Computed values

monoclinic zirconium dioxide, Ca–H complex (Ca_Zr–H_i), charge 0, spin 1/2, about C1 symmetry, nucleus: Zr with 7 O at 2.07 to 2.23 Å, 3.56 Å from the atom with the most spin, mean of 2 alike
functional: r2SCAN on HSE06 geometries
remark: this charge is never the stable one; the isotropic part is numerically unsure by about 3 MHz; the isotropic part lacks core polarization; in a test radical the isotropic part was over 25% off the all-electron value
⁹¹Zr isotropic hyperfine coupling constant: 4.37 MHz

HZO (Pc), W–vacancy complex (WHf–VO), polar orthorhombic phase, Hf and Zr in alternate (001) planes, charge +1, spin 1/2, on the O site with 2 Hf and 2 Zr at a mean 2.19 Å, about C1 symmetry, nucleus: Zr with 7 O at 2.02 to 2.27 Å, 3.44 Å from the atom with the most spin
functional: r2SCAN on HSE06 geometries
remark: hardly checked against measurements for such a metal; the isotropic part is numerically unsure by about 3 MHz; the isotropic part lacks core polarization; in a test radical the isotropic part was over 25% off the all-electron value
⁹¹Zr isotropic hyperfine coupling constant: -5.42 MHz